Relaxed structures from a DFT study of Ar on Al's site at the 1/2⟨110⟩ 60° dislocation in Al (Fm-3m)

They can include metastable forms and reference structures, such as a clean host or a free molecule. Learned potentials proposed many of the starting structures, and made any amorphous part.

The defect in the dipole's cell (Al629Ar), relaxed in PBEsol with the first 423 atoms held:
630
Lattice="43.3893 0 -0.7098 1.2841 27.7781 0.7352 0 0 8.5178" pbc="T T T"
Al 42.283 10.453 -0.291
Al 39.009 12.646 -0.262
Al 24.313 5.518 -0.17
Al 40.767 8.048 -0.192
Al 37.442 10.248 -0.186
Al 34.174 12.468 -0.155
Al 36.067 0.99 -0.058
Al 37.671 3.33 -0.068
Al 29.294 5.449 -0.14
Al 34.268 5.519 -0.109
Al 39.254 5.678 -0.104
Al 26.018 7.792 -0.125
Al 30.944 7.769 -0.119
Al 21.109 7.94 -0.125
Al 35.867 7.873 -0.133
Al 27.684 10.086 -0.096
Al 32.569 10.109 -0.125
Al 22.811 10.21 -0.08
Al 41.154 1.187 -0.003
Al 42.734 3.523 -0.03
Al 2.209 8.272 0.344
Al 3.698 10.674 0.251
Al 0.896 5.864 0.652
Al 2.873 1.386 0.794
Al 4.491 3.717 0.83
Al 39.265 24.295 0.781
Al 44.328 24.488 0.819
Al 40.845 26.63 0.753
Al 41.233 19.77 0.943
Al 42.745 22.14 0.854
Al 8.019 1.49 0.991
Al 42.991 15.171 1.014
Al 39.718 17.365 1.043
Al 13.153 1.408 1.09
Al 9.747 3.768 1.118
Al 6.125 5.994 1.135
Al 41.42 12.756 1.096
Al 38.171 14.949 1.142
Al 14.944 3.61 1.175
Al 21.814 5.596 1.242
Al 43.195 8.152 1.166
Al 39.868 10.345 1.187
Al 36.594 12.546 1.214
Al 35.153 3.246 1.332
Al 26.805 5.466 1.262
Al 31.78 5.468 1.298
Al 36.758 5.592 1.316
Al 16.768 5.804 1.251
Al 41.759 5.77 1.322
Al 11.492 6.012 1.274
Al 28.48 7.762 1.299
Al 33.406 7.808 1.298
Al 23.559 7.853 1.292
Al 18.676 8.045 1.302
Al 38.322 7.954 1.264
Al 13.914 8.303 1.338
Al 25.244 10.131 1.331
Al 30.127 10.079 1.312
Al 35.008 10.167 1.269
Al 38.609 1.086 1.392
Al 40.196 3.424 1.367
Al 9.278 8.399 1.398
Al 20.391 10.314 1.353
Al 15.6 10.571 1.396
Al 17.28 12.84 1.433
Al 10.841 10.766 1.463
Al 12.485 13.056 1.479
Al 14.131 15.335 1.505
Al 9.285 15.421 1.545
Al 15.8 17.611 1.541
Al 2.543 26.828 1.519
Al 4.59 8.361 1.597
Al 6.091 10.733 1.584
Al 7.673 13.087 1.55
Al 4.438 15.35 1.617
Al 1.169 17.57 1.647
Al 6.042 17.709 1.586
Al 10.927 17.733 1.557
Al 2.744 19.945 1.594
Al 12.593 20.028 1.586
Al 7.667 20.05 1.58
Al 4.342 22.299 1.57
Al 14.298 22.302 1.631
Al 9.317 22.37 1.6
Al 5.97 24.639 1.578
Al 7.621 26.969 1.622
Al 2.851 12.971 1.67
Al 16.026 24.549 1.694
Al 10.992 24.67 1.651
Al 12.698 26.944 1.728
Al 1.298 10.569 1.763
Al 1.9 3.621 2.147
Al 38.295 26.529 2.14
Al 0.314 1.288 2.159
Al 3.465 5.945 2.217
Al 41.802 24.394 2.223
Al 43.389 26.731 2.198
Al 5.437 1.463 2.298
Al 43.678 19.864 2.326
Al 40.24 22.048 2.268
Al 7.12 3.751 2.441
Al 43.83 12.869 2.449
Al 42.132 17.473 2.403
Al 38.805 19.665 2.425
Al 15.714 1.298 2.523
Al 10.59 1.477 2.476
Al 42.283 10.453 2.548
Al 40.58 15.061 2.495
Al 17.508 3.488 2.596
Al 12.357 3.721 2.583
Al 40.767 8.048 2.648
Al 39.009 12.646 2.577
Al 29.294 5.449 2.7
Al 24.312 5.518 2.669
Al 34.268 5.519 2.73
Al 19.304 5.694 2.663
Al 39.254 5.678 2.736
Al 14.176 5.92 2.684
Al 8.78 6.023 2.666
Al 26.018 7.792 2.714
Al 30.943 7.769 2.72
Al 21.109 7.94 2.714
Al 35.867 7.873 2.706
Al 16.274 8.166 2.736
Al 27.684 10.086 2.743
Al 32.569 10.109 2.714
Al 37.442 10.248 2.653
Al 34.174 12.468 2.684
Al 36.067 0.99 2.781
Al 41.154 1.187 2.837
Al 37.671 3.33 2.771
Al 42.734 3.523 2.809
Al 11.592 8.408 2.785
Al 22.811 10.21 2.76
Al 17.988 10.436 2.791
Al 13.221 10.698 2.846
Al 19.672 12.708 2.832
Al 6.946 8.365 2.88
Al 8.466 10.761 2.934
Al 14.886 12.964 2.875
Al 10.078 13.096 2.929
Al 16.541 15.235 2.907
Al 11.711 15.399 2.942
Al 5.264 13.044 3.023
Al 6.861 15.402 2.995
Al 3.602 17.651 3.031
Al 8.484 17.739 2.988
Al 13.367 17.689 2.969
Al 5.204 20.01 3.003
Al 15.051 19.967 3.008
Al 10.131 20.057 3.002
Al 1.852 22.226 2.984
Al 6.83 22.35 3.002
Al 11.806 22.353 3.037
Al 3.457 24.572 2.968
Al 8.481 24.676 3.034
Al 5.082 26.911 2.983
Al 3.698 10.674 3.091
Al 2.017 15.271 3.087
Al 13.506 24.626 3.097
Al 10.161 26.978 3.105
Al 2.209 8.272 3.184
Al 15.237 26.868 3.173
Al 0.896 5.864 3.491
Al 2.873 1.386 3.633
Al 39.265 24.295 3.62
Al 40.845 26.63 3.592
Al 4.491 3.717 3.669
Al 42.745 22.14 3.694
Al 44.328 24.488 3.658
Al 8.019 1.49 3.83
Al 41.233 19.77 3.782
Al 13.153 1.408 3.929
Al 41.42 12.756 3.935
Al 42.991 15.171 3.853
Al 39.718 17.365 3.882
Al 14.944 3.61 4.014
Al 9.747 3.768 3.958
Al 6.125 5.994 3.974
Al 43.195 8.152 4.005
Al 39.868 10.345 4.027
Al 38.171 14.949 3.981
Al 26.805 5.466 4.102
Al 31.78 5.468 4.137
Al 21.814 5.596 4.082
Al 16.768 5.804 4.09
Al 11.492 6.012 4.114
Al 28.48 7.762 4.138
Al 33.406 7.808 4.137
Al 23.559 7.853 4.131
Al 18.676 8.045 4.142
Al 38.322 7.954 4.104
Al 35.008 10.167 4.108
Al 36.594 12.546 4.053
Al 38.609 1.086 4.231
Al 35.153 3.246 4.171
Al 40.196 3.424 4.206
Al 36.758 5.592 4.155
Al 41.759 5.77 4.161
Al 13.914 8.303 4.177
Al 9.278 8.399 4.238
Al 25.244 10.131 4.17
Al 30.127 10.079 4.152
Al 20.391 10.314 4.192
Al 15.6 10.571 4.235
Al 10.841 10.766 4.302
Al 17.28 12.84 4.272
Al 12.485 13.056 4.318
Al 14.131 15.335 4.344
Al 4.59 8.361 4.436
Al 6.091 10.733 4.423
Al 7.673 13.087 4.389
Al 9.285 15.421 4.384
Al 15.8 17.611 4.38
Al 6.042 17.709 4.425
Al 10.927 17.733 4.397
Al 2.744 19.945 4.433
Al 12.593 20.028 4.425
Al 7.667 20.05 4.419
Al 4.342 22.299 4.409
Al 9.317 22.37 4.44
Al 5.97 24.639 4.417
Al 2.543 26.828 4.358
Al 2.851 12.971 4.509
Al 4.438 15.35 4.456
Al 1.169 17.57 4.487
Al 14.298 22.302 4.47
Al 16.026 24.549 4.533
Al 10.992 24.67 4.49
Al 7.621 26.969 4.461
Al 1.298 10.569 4.602
Al 12.698 26.944 4.567
Al 0.314 1.288 4.998
Al 1.9 3.621 4.986
Al 38.295 26.529 4.98
Al 43.389 26.731 5.037
Al 5.437 1.463 5.137
Al 3.465 5.945 5.056
Al 40.24 22.048 5.107
Al 41.802 24.394 5.062
Al 42.132 17.473 5.243
Al 43.678 19.864 5.165
Al 10.59 1.477 5.316
Al 7.12 3.751 5.281
Al 43.83 12.869 5.289
Al 40.58 15.061 5.334
Al 38.805 19.665 5.265
Al 15.714 1.298 5.362
Al 17.508 3.488 5.436
Al 12.357 3.721 5.422
Al 42.283 10.453 5.387
Al 39.009 12.646 5.417
Al 29.294 5.449 5.539
Al 24.312 5.518 5.508
Al 19.304 5.694 5.502
Al 14.176 5.92 5.523
Al 8.78 6.023 5.506
Al 35.867 7.873 5.545
Al 40.767 8.048 5.487
Al 37.442 10.248 5.493
Al 34.174 12.468 5.523
Al 36.067 0.99 5.62
Al 37.671 3.33 5.61
Al 42.734 3.523 5.648
Al 34.268 5.519 5.57
Al 39.254 5.678 5.575
Al 26.018 7.792 5.553
Al 30.944 7.769 5.56
Al 21.109 7.94 5.553
Al 16.274 8.166 5.576
Al 11.592 8.408 5.624
Al 27.684 10.086 5.582
Al 32.569 10.109 5.554
Al 22.811 10.21 5.599
Al 17.988 10.436 5.63
Al 41.154 1.187 5.676
Al 6.946 8.365 5.72
Al 13.221 10.698 5.685
Al 19.672 12.708 5.671
Al 14.886 12.964 5.714
Al 16.541 15.235 5.746
Al 8.466 10.761 5.773
Al 10.078 13.096 5.768
Al 6.861 15.402 5.835
Al 11.711 15.399 5.781
Al 8.484 17.739 5.827
Al 13.367 17.689 5.809
Al 5.204 20.01 5.842
Al 15.051 19.967 5.847
Al 10.131 20.057 5.841
Al 1.852 22.226 5.823
Al 6.83 22.35 5.841
Al 3.457 24.572 5.807
Al 5.082 26.911 5.823
Al 3.698 10.674 5.93
Al 5.264 13.044 5.863
Al 2.017 15.271 5.926
Al 3.602 17.651 5.871
Al 11.806 22.353 5.877
Al 13.506 24.626 5.936
Al 8.481 24.676 5.873
Al 10.161 26.978 5.945
Al 2.209 8.272 6.023
Al 15.237 26.868 6.012
Al 0.896 5.864 6.33
Al 40.845 26.63 6.432
Al 2.873 1.386 6.472
Al 4.491 3.717 6.508
Al 42.745 22.14 6.533
Al 39.265 24.295 6.459
Al 44.328 24.488 6.497
Al 41.233 19.77 6.622
Al 8.019 1.49 6.669
Al 42.991 15.171 6.692
Al 39.718 17.365 6.722
Al 13.153 1.408 6.769
Al 9.747 3.768 6.797
Al 6.125 5.994 6.814
Al 43.195 8.152 6.845
Al 41.42 12.756 6.775
Al 38.171 14.949 6.82
Al 14.944 3.61 6.853
Al 26.805 5.466 6.941
Al 21.814 5.596 6.921
Al 16.768 5.804 6.929
Al 38.322 7.954 6.943
Al 35.008 10.167 6.948
Al 39.868 10.345 6.866
Al 36.594 12.546 6.893
Al 35.153 3.246 7.01
Al 40.196 3.424 7.046
Al 31.78 5.468 6.976
Al 36.758 5.592 6.995
Al 41.759 5.77 7
Al 11.493 6.012 6.953
Al 28.48 7.762 6.977
Al 33.406 7.808 6.976
Al 23.559 7.853 6.971
Al 18.676 8.045 6.981
Al 13.914 8.303 7.016
Al 25.244 10.131 7.01
Al 30.127 10.079 6.991
Al 20.391 10.314 7.032
Al 38.609 1.086 7.071
Al 9.278 8.399 7.077
Al 15.6 10.571 7.074
Al 10.841 10.766 7.142
Al 17.28 12.84 7.112
Al 7.673 13.087 7.228
Al 12.485 13.056 7.157
Al 14.131 15.335 7.183
Al 9.285 15.421 7.223
Al 15.8 17.611 7.219
Al 10.927 17.733 7.236
Al 4.342 22.299 7.248
Al 2.543 26.828 7.197
Al 4.59 8.361 7.275
Al 6.091 10.733 7.262
Al 2.851 12.971 7.348
Al 4.438 15.35 7.295
Al 1.169 17.57 7.326
Al 6.042 17.709 7.265
Al 2.744 19.945 7.273
Al 12.593 20.028 7.264
Al 7.667 20.05 7.258
Al 14.298 22.302 7.31
Al 9.317 22.37 7.279
Al 5.97 24.639 7.256
Al 10.992 24.67 7.33
Al 7.621 26.969 7.301
Al 1.298 10.569 7.442
Al 16.026 24.549 7.372
Al 12.698 26.944 7.406
Al 0.314 1.288 7.838
Al 1.9 3.621 7.826
Al 38.295 26.529 7.819
Al 3.465 5.945 7.895
Al 40.24 22.048 7.947
Al 41.802 24.394 7.901
Al 43.389 26.731 7.876
Al 5.437 1.463 7.977
Al 43.678 19.864 8.005
Al 7.12 3.751 8.12
Al 43.83 12.869 8.128
Al 42.132 17.473 8.082
Al 38.805 19.665 8.104
Al 15.714 1.298 8.202
Al 10.59 1.477 8.155
Al 40.58 15.061 8.174
Al 17.508 3.488 8.275
Al 12.357 3.721 8.262
Al 19.304 5.694 8.341
Al 8.78 6.023 8.345
Al 14.176 5.92 8.362
Al 16.274 8.166 8.415
Al 11.592 8.408 8.464
Al 17.988 10.436 8.47
Al 13.221 10.698 8.524
Al 19.672 12.708 8.511
Al 6.946 8.365 8.559
Al 8.466 10.761 8.613
Al 14.886 12.964 8.553
Al 10.078 13.096 8.607
Al 16.541 15.235 8.586
Al 11.711 15.399 8.621
Al 13.367 17.689 8.648
Al 3.457 24.572 8.647
Al 5.264 13.044 8.702
Al 6.861 15.402 8.674
Al 3.602 17.651 8.71
Al 8.484 17.739 8.667
Al 5.204 20.01 8.681
Al 15.051 19.967 8.687
Al 10.131 20.057 8.68
Al 1.852 22.226 8.663
Al 6.83 22.35 8.681
Al 11.806 22.353 8.716
Al 8.481 24.676 8.713
Al 5.082 26.911 8.662
Al 2.017 15.271 8.766
Al 13.506 24.626 8.776
Al 10.161 26.978 8.784
Al 15.237 26.868 8.852
Al 20.803 1.081 -0.3
Al 25.921 0.861 -0.239
Al 27.623 3.138 -0.17
Al 22.586 3.279 -0.227
Al 31.018 0.885 -0.122
Al 32.641 3.193 -0.107
Al 29.325 12.388 -0.09
Al 30.938 14.722 -0.105
Al 24.475 12.473 -0.048
Ar 27.373 21.858 0.223
Al 23.598 24.226 0.299
Al 29.253 24.131 0.394
Al 25.418 26.452 0.389
Al 32.733 21.801 0.554
Al 30.714 26.377 0.562
Al 34.224 24.134 0.707
Al 35.759 26.455 0.694
Al 37.743 21.952 0.842
Al 23.362 0.972 1.138
Al 18.259 1.189 1.111
Al 36.4 19.553 1.083
Al 28.455 0.817 1.247
Al 25.113 3.186 1.219
Al 20.048 3.382 1.181
Al 34.914 17.142 1.184
Al 33.541 0.927 1.341
Al 30.121 3.142 1.288
Al 31.751 12.414 1.302
Al 33.351 14.766 1.263
Al 30.131 17.04 1.347
Al 31.688 19.377 1.335
Al 26.899 12.412 1.354
Al 22.064 12.578 1.392
Al 28.536 14.69 1.362
Al 23.712 14.836 1.419
Al 25.36 17.07 1.445
Al 18.937 15.112 1.467
Al 20.616 17.383 1.503
Al 27.007 19.249 1.49
Al 22.333 19.657 1.554
Al 17.495 19.876 1.584
Al 24.284 21.915 1.639
Al 19.266 22.126 1.638
Al 30.201 21.799 1.704
Al 21.049 24.356 1.71
Al 26.117 24.178 1.792
Al 22.853 26.554 1.787
Al 17.772 26.768 1.769
Al 28.036 26.3 1.852
Al 31.671 24.103 2.034
Al 33.223 26.393 2.07
Al 35.213 21.876 2.185
Al 36.737 24.205 2.186
Al 20.81 1.08 2.538
Al 37.315 17.248 2.523
Al 25.924 0.847 2.601
Al 22.585 3.282 2.61
Al 35.763 14.845 2.621
Al 34.015 19.457 2.639
Al 30.975 0.84 2.722
Al 27.619 3.137 2.67
Al 32.633 3.181 2.735
Al 30.94 14.724 2.738
Al 32.52 17.067 2.689
Al 29.329 12.384 2.752
Al 24.477 12.478 2.794
Al 26.124 14.745 2.813
Al 27.768 17.002 2.826
Al 29.311 19.469 2.819
Al 21.327 14.979 2.864
Al 22.997 17.247 2.899
Al 18.214 17.504 2.944
Al 24.698 19.52 2.942
Al 19.923 19.774 2.991
Al 21.76 22.025 3.047
Al 26.781 21.8 3.139
Al 16.779 22.222 3.058
Al 23.571 24.252 3.138
Al 18.533 24.452 3.121
Al 28.75 23.938 3.165
Al 25.423 26.452 3.234
Al 20.307 26.663 3.196
Al 32.599 21.831 3.402
Al 30.57 26.262 3.399
Al 35.751 26.447 3.536
Al 34.174 24.117 3.556
Al 37.747 21.947 3.676
Al 18.264 1.187 3.95
Al 36.403 19.543 3.918
Al 23.361 0.98 3.976
Al 20.05 3.383 4.021
Al 34.915 17.139 4.018
Al 28.446 0.799 4.082
Al 30.119 3.135 4.124
Al 25.113 3.186 4.057
Al 31.751 12.413 4.14
Al 33.353 14.764 4.101
Al 33.519 0.911 4.177
Al 26.899 12.407 4.194
Al 22.067 12.582 4.231
Al 28.539 14.69 4.199
Al 30.132 17.063 4.178
Al 31.644 19.418 4.19
Al 23.716 14.848 4.261
Al 18.938 15.111 4.306
Al 25.371 17.101 4.281
Al 20.611 17.382 4.344
Al 27.033 19.346 4.305
Al 22.321 19.65 4.394
Al 17.495 19.876 4.423
Al 29.795 21.788 4.495
Al 24.232 21.911 4.469
Al 19.261 22.125 4.477
Al 21.041 24.348 4.547
Al 26.136 24.149 4.591
Al 22.857 26.558 4.627
Al 17.773 26.766 4.608
Al 28.013 26.27 4.713
Al 31.483 24.002 4.868
Al 33.164 26.346 4.904
Al 35.244 21.859 5.009
Al 36.753 24.204 5.015
Al 25.921 0.846 5.444
Al 20.808 1.079 5.38
Al 37.315 17.248 5.363
Al 27.619 3.135 5.507
Al 22.584 3.282 5.451
Al 35.764 14.845 5.459
Al 32.52 17.063 5.519
Al 34.024 19.435 5.463
Al 30.97 0.832 5.553
Al 32.63 3.179 5.572
Al 29.329 12.384 5.589
Al 24.478 12.479 5.632
Al 30.939 14.724 5.572
Al 27.767 17.015 5.65
Al 26.123 14.748 5.652
Al 21.326 14.979 5.704
Al 22.995 17.246 5.737
Al 29.323 19.447 5.718
Al 18.215 17.503 5.785
Al 24.69 19.51 5.778
Al 19.924 19.773 5.834
Al 26.802 21.739 5.797
Al 21.756 22.024 5.897
Al 16.779 22.222 5.897
Al 23.564 24.249 5.969
Al 18.535 24.453 5.963
Al 20.306 26.664 6.035
Al 28.738 23.903 6.104
Al 25.413 26.454 6.064
Al 32.709 21.815 6.208
Al 30.555 26.239 6.246
Al 34.236 24.129 6.366
Al 35.765 26.454 6.367
Al 37.752 21.948 6.516
Al 23.359 0.973 6.818
Al 18.259 1.189 6.79
Al 36.404 19.545 6.755
Al 28.442 0.806 6.915
Al 25.111 3.186 6.897
Al 20.049 3.383 6.861
Al 33.352 14.763 6.94
Al 34.916 17.134 6.858
Al 33.545 0.932 7.013
Al 30.12 3.138 6.961
Al 26.9 12.411 7.031
Al 31.75 12.413 6.979
Al 28.537 14.694 7.032
Al 30.135 17.042 7.018
Al 31.692 19.384 7.012
Al 22.067 12.579 7.069
Al 23.714 14.838 7.101
Al 18.938 15.111 7.145
Al 25.364 17.082 7.12
Al 27.012 19.278 7.132
Al 20.614 17.383 7.186
Al 22.333 19.655 7.236
Al 17.493 19.876 7.263
Al 30.21 21.802 7.348
Al 24.287 21.903 7.289
Al 19.266 22.126 7.317
Al 26.077 24.161 7.375
Al 21.049 24.356 7.389
Al 17.771 26.77 7.448
Al 22.853 26.554 7.469
Al 27.996 26.27 7.562
Al 31.762 24.092 7.685
Al 33.245 26.403 7.732
Al 35.249 21.862 7.851
Al 36.746 24.206 7.857
Al 37.313 17.251 8.203
Al 35.763 14.845 8.301
Al 34.036 19.431 8.301
Al 32.525 17.053 8.364
Al 26.118 14.731 8.49
Al 21.325 14.98 8.544
Al 27.765 16.967 8.493
Al 29.359 19.389 8.52
Al 22.998 17.249 8.577
Al 18.213 17.503 8.624
Al 24.704 19.521 8.627
Al 19.922 19.77 8.672
Al 21.759 22.029 8.73
Al 16.781 22.223 8.736
Al 18.535 24.455 8.802
Al 20.309 26.665 8.876
